Computed values

Formula & Symmetry & Method & Result \\
\hline
Ca2Cu3P4 & Ibam & r2SCAN meta-GGA & elastic constant (C11) 138 GPa; elastic constant (C12) 60.3 GPa; elastic constant (C13) 54.7 GPa; elastic constant (C22) 135 GPa; elastic constant (C23) 54.5 GPa; elastic constant (C33) 167 GPa \\
Cl6Cs2HgZn2 & P-1 & r²SCAN+rVV10 & volume 33.5 Å³ per atom \\
La2O6ScY & P21/c & r2SCAN meta-GGA & elastic constant (C44) 83.7 GPa; elastic constant (C55) 73.1 GPa; elastic constant (C66) 72.9 GPa; elastic constant (C15) 0.6 GPa; elastic constant (C25) 9.3 GPa; elastic constant (C35) -12.0 GPa \\
NbPdPt & Pmmm & r2SCAN meta-GGA & resistivity times mean free path along worst axis 20.4 ×10⁻¹⁶ Ω m² \\
GaNSbY4 & Cmcm & r2SCAN meta-GGA & resistivity times mean free path along worst axis 45.0 ×10⁻¹⁶ Ω m²; spin polarisation of current 15 % \\
As2PtS3Y6 & C2/m & r2SCAN meta-GGA & formation energy -1.95 eV per atom \\
F4LiTl3 & Pmn21 & r2SCAN meta-GGA & volume 19.4 Å³ per atom \\
ordered Mg0.6Zn0.4 & Immm & r2SCAN meta-GGA & mean Bader basin volume (Mg) 7.9 Å³; mean Bader basin volume (Zn) 35.8 Å³ \\